SCAN predicts that L12 ScIr3 (at 2 GPa) has a D(E) averaged from about 0.2 eV below to about 0.2 eV above EF of 0.977 states/eV per atom and an average Fermi velocity of 4.154 10⁵ m/s.
DFT-r2SCAN predicts that WRu4NiAl2 (R-3m) ((10-10)-plane biaxial strain: -2.4%) has a D(E) averaged from about 0.2 eV below to about 0.2 eV above EF of 0.637 states/eV per atom and a mean in-plane normal stress in the tension-positive convention of -12.44 GPa.
rVV10 gives MnPd (P4/mmm) (at 3 GPa) (remark: not the ground state; doubtful: the average over energy may be far from the value at the Fermi level itself, and can even change the other way) a D(E) averaged from about 0.2 eV below to about 0.2 eV above EF of 0.522 states/eV per atom.
rVV10 predicts that Ni2Te (Cmcm) has a D(E) averaged from about 0.2 eV below to about 0.2 eV above EF of 1.228 states/eV per atom.
OFR2 predicts that Y4Al5Zn (Amm2) (+1% uniaxial strain along [100]) has a D(E) averaged from about 0.2 eV below to about 0.2 eV above EF of 0.777 states/eV per atom.
DFT-PBEsol predicts that LaLi2Au3 (P4/mmm) has a D(E) averaged from about 0.2 eV below to about 0.2 eV above EF of 0.522 states/eV per atom.
DFT-r2SCAN gives CdSe (Fm-3m) a D(E) averaged from about 0.2 eV below to about 0.2 eV above EF of 0.174 states/eV per atom and an average Fermi velocity of 3.139 10⁵ m/s.
DFT-r2SCAN gives Rh4CuAl3 (Pmmm) (at 3 GPa) a D(E) averaged from about 0.2 eV below to about 0.2 eV above EF of 0.401 states/eV per atom.
vdW-DF3-opt2 gives Pt2NiAl4 (R-3m) a D(E) averaged from about 0.2 eV below to about 0.2 eV above EF of 0.406 states/eV per atom.
SCAN predicts that Mn4CoAl5 (P4/mmm) has a D(E) averaged from about 0.2 eV below to about 0.2 eV above EF of 0.443 states/eV per atom, a near-EF spin polarization of -36.71 % and a highest spin magnetic moment among all atomic sites of 2.798 μB.
DFT-PBEsol predicts that Cr2B3 (Cmcm) has a D(E) averaged from about 0.2 eV below to about 0.2 eV above EF of 0.632 states/eV per atom.
DFT (LDA) predicts that AgCuCl6 (R-3) has a D(E) averaged from about 0.2 eV below to about 0.2 eV above EF of 0.985 states/eV per atom.